First-principles data

Calculations on a Zn atom (bonded to 4 O; 2.95 Å from the defect) at an O vacancy holding one H (charge +1; as H on metal; the missing O was bonded to 1 In, 1 Ga and 1 Zn; nearest metals Ga at 1.8 Å, Zn at 2.1 Å, In at 2.4 Å, Zn at 3.0 Å and Ga at 3.5 Å) in amorphous InGaZnO4 with LAK on r2SCAN geometries (remark: such values missed their lab check; a learned potential made the glass; includes a lasting rearrangement of the glass) yield a quadrupole coupling C_Q of ⁶⁷Zn of 17.9 MHz.